Sc6MnZnN2 (space group R32); DFT (PBEsol); E_f: -0.87 eV atom⁻¹
ilmenite-type SnTiO3 (space group R-3); HSE06 hybrid DFT (remark: doubtful: it includes the strain energy of another functional's geometry); E_f: -2.46 eV atom⁻¹
NiMoO4 (space group Cmcm); r2SCAN+rVV10 (remark: doubtful: it includes the strain energy of another functional's geometry); E_f: -1.85 eV atom⁻¹ [observed: NiMoO4 (C2/m): formation enthalpy = -251.3 kcal/mol (298 K)]
InAlPSb (space group P2_1/m); PET-OMAD-S (machine-learned potential); E_f: -0.10 eV atom⁻¹
Ir5CuAl4 (space group P4/mmm); SevenNet-0 (machine-learned potential); E_f: -0.73 eV atom⁻¹
CaTi2In2Ga2 (space group Imm2); PET-OMat-S (machine-learned potential); E_f: -0.32 eV atom⁻¹
Ba4CoNi3Ga8 (space group Cm); HSE06 hybrid DFT (remark: doubtful: it includes the strain energy of another functional's geometry); E_f: -0.37 eV atom⁻¹
TiIn (space group Pmma); HSE06 hybrid DFT (remark: doubtful: it includes the strain energy of another functional's geometry); E_f: -0.13 eV atom⁻¹
Zr4S5SeTe2 (space group Pm), 2D sheet, 1-layer-thick film; r2SCAN+D3(BJ); E_f: -1.55 eV atom⁻¹
RbAuS2 (space group Cmcm); HSE06 hybrid DFT; E_f: -0.61 eV atom⁻¹
AgCd2GaO4 (space group I-42m); DFT (PBEsol); E_f: -1.10 eV atom⁻¹
Fe3Co2PtNi6 (space group P3m1); optB88-vdW (remark: doubtful: it includes the strain energy of another functional's geometry); E_f: 0.04 eV atom⁻¹
Ir2Si (space group Pnma); r2SCAN meta-GGA; E_f: -0.49 eV atom⁻¹
Mg2PbSiP4 (space group I-4); HSE06 hybrid DFT; E_f: -0.32 eV atom⁻¹
NpAsS (space group P4/nmm); DFT (PBEsol); E_f: -1.06 eV atom⁻¹
Zr2Ni2Au (space group P4/mbm); r2SCAN meta-GGA; E_f: -0.57 eV atom⁻¹
Ta2NbW2Mo2 (space group Amm2); r2SCAN meta-GGA; E_f: -0.06 eV atom⁻¹
Hf3Ir3Co3AlIn2 (space group Imm2); vdW-DF2 (remark: doubtful: it includes the strain energy of another functional's geometry); E_f: -0.50 eV atom⁻¹
MgSc5Ir4 (space group P4/mmm); PET-MAD-S 1.6 (machine-learned potential); E_f: -0.93 eV atom⁻¹
Hg3InGa2Te3I3 (space group P31m); optB86b-vdW; E_f: -0.39 eV atom⁻¹
NaLi2Sb (space group Fm-3m); HSE06 hybrid DFT; E_f: -0.67 eV atom⁻¹
TiNb5Co4Ni2 (space group Imm2); r2SCAN meta-GGA; E_f: -0.11 eV atom⁻¹
VWMo2Si8 (space group Cmm2); PET-OMat-S (machine-learned potential); E_f: -0.44 eV atom⁻¹
InBiO4 (space group Cmmm); MACE-MPA-0 (machine-learned potential); E_f: -1.30 eV atom⁻¹
Hf2WAl2Ga (space group C2/m); HSE06 hybrid DFT; E_f: -0.40 eV atom⁻¹
SrAgVTe3 (space group P21/m); optPBE-vdW (remark: doubtful: it includes the strain energy of another functional's geometry); E_f: -0.66 eV atom⁻¹
ScAu3O6 (space group P-1); r2SCAN+rVV10 (remark: doubtful: it includes the strain energy of another functional's geometry); E_f: -1.12 eV atom⁻¹
InGaAl2S4Se2 (space group Cm); MACE-MPA-0+D3(BJ) (machine-learned potential); E_f: -0.82 eV atom⁻¹
La4OsRhFe2Si8 (space group Cm); MACE-MPA-0 (machine-learned potential); E_f: -0.75 eV atom⁻¹
NiAs-type MgSe (space group P6_3/mmc); DFT (PBEsol); E_f: -1.25 eV atom⁻¹ [observed: MgSe (phase not stated): formation enthalpy = -272.9 kJ/mol]
Au2In2SnBi (space group R3m); PET-OMat-S (machine-learned potential); E_f: -0.16 eV atom⁻¹
La3ScZn4 (space group P4/mmm); PET-MAD-S 1.6 (machine-learned potential); E_f: -0.32 eV atom⁻¹